DFT results

Within hybrid DFT (HSE06), CaTiCu2 (space group P4/mmm) is found to have a density of states within about 0.2 eV of the Fermi energy of 0.482 states/eV per atom, a spin polarisation of the electronic states near the Fermi level of -10.68 % and a highest spin moment of any atom of 0.572 μB.